Computed values

Within rev-vdW-DF2, CCHCH(C)O* on Ru(0001) is found to have a minimum adsorbate–surface C–Ru distance of 1.95 Å, a minimum adsorbate–surface O–Ru distance of 2.12 Å, a longest carbon-carbon bond length in the adsorbate of 1.51 Å, a longest carbon-hydrogen bond length in the adsorbate of 1.10 Å and a C–O bond length in the adsorbate of 1.47 Å.